{"compound": "Mo", "space_group": "Im-3m", "system": "ordered alloy with Ti substituting for 1 of 16 Mo atoms, neutral Mo15Ti supercell, space group Pm-3m, uniaxial tension along [100], transverse stresses relaxed", "method": "RPBE", "true tensile stress (at 13.9% tensile strain) [GPa]": 27.3, "true tensile stress (at 15% tensile strain) [GPa]": 27.3, "true tensile stress (at 16.2% tensile strain) [GPa]": 26.7, "true tensile stress (at 17.5% tensile strain) [GPa]": 25.6}
{"compound": "hexagonal AlTi2C", "space_group": "P6_3/mmc", "system": "MAX phase, tensile loading along [10-10] under uniaxial-stress conditions", "method": "r²SCAN", "true tensile stress (at 1% tensile strain) [GPa]": 2.96, "true tensile stress (at 2.5% tensile strain) [GPa]": 7.15, "true tensile stress (at 5% tensile strain) [GPa]": 13.4, "true tensile stress (at 7.5% tensile strain) [GPa]": 18.7, "true tensile stress (at 10% tensile strain) [GPa]": 23.1, "true tensile stress (at 12.5% tensile strain) [GPa]": 26.4}